Computed values

Within ωB97M-V without VV10//ωB97X-D3(BJ), gaseous Hf(SiMe3)(OMe)3 (name: trimethoxo(trimethylsilyl)hafnium) (remark: not checked against measurements) is found to have a mean static electronic polarizability ⟨α⟩ of 24.8 Å3. Within r²SCAN, an O atom (bonded to 2 In, 1 Ga and 1 Zn at 1.91 to 2.20 Å) in amorphous oxide with a metal composition of In:Ga:Zn = 2:1:1 (defect-free, quenched sample 1) (remark: such values missed their lab check; a learned potential made the glass; the sign means little, as η is near 1) is found to have a ¹⁷O quadrupole coupling constant (C_Q) of 1.17 MHz and an electric-field-gradient (EFG) asymmetry η of 0.96. Within r²SCAN, F on O's site in amorphous Ga-Zn oxide (Ga:Zn = 1:1) (charge -1, as a fluoride ion, with two electrons trapped near it, with F bonded to Ga at 2.04 Å, Zn at 2.07 Å) (remark: a learned potential made the glass; in a larger cell the conduction band may take its electrons) is found to have a largest harmonic vibrational wavenumber with only the defect atoms free to move of 334 cm-1 and an AIM charge q(F) of that atom of -0.82 e. Within B2GP-PLYP-D3(BJ)//ωB97X-D3(BJ), the gas-phase dissociative electron attachment e⁻ + TiCl3(OPh) → TiCl3 + OPh⁻ (remark: not checked against measurements) is found to have a thermochemical threshold at 0 K of 1.30 eV. Within rev-vdW-DF2//r²SCAN+rVV10, the etch step (*Ge)2(*GeF)GeF + HF(g) → (*Ge)2GeF2 + *GeHF (HF breaking the Ge-Ge dimer bond) on Ge(100)-(2×1), with one F on each dimer atom (1.28 nm² cell) (remark: not checked against measurements) is found to have an E_ads of the reactant (negative if bound) of -0.38 eV and a reaction energy ΔE_r (product relative to isolated reactants) of -0.75 eV. Within r²SCAN molecular dynamics, one impact of a neutral 15 eV He atom on adsorbate-free W(100) (incident along the normal, on a line that passes 0.93 Å from W at the top and 1.44 Å from W 1.5 Å below the top, slab at 0 K, depths below the host's highest atom, negative above it) (remark: one trajectory, not a mean) is found to have a projectile nearest-neighbour distance after 16.4 fs of 1.74 angstrom, a projectile nearest-neighbour distance after 19.4 fs of 1.36 angstrom, a projectile nearest-neighbour distance after 32.8 fs of 1.43 angstrom, a projectile nearest-neighbour distance after 40.3 fs of 1.21 angstrom, a projectile nearest-neighbour distance after 49.6 fs of 1.74 angstrom and a projectile nearest-neighbour distance after 60.2 fs of 3.45 angstrom. Within CCSD(T)//ωB97X-D3(BJ), the gas-phase dissociative ionization e⁻ + GeMeI3 → GeMeI2 + I⁺ + 2 e⁻ (remark: not checked against measurements) is found to have a thermochemical threshold at 0 K of 12.84 eV. O-deficient, Al-doped monoclinic ZrO₂ (P21/c), 18.8% of cation sites holding Al and 4.69% of O sites empty for charge neutrality (stress-free, one quasi-random Zr26Al6O61 cell) was studied in r²SCAN+rVV10, where its mass per unit volume equals 5.401 g/cm^3 and its effective frequency of the polar lattice vibrations equals 338 cm-1.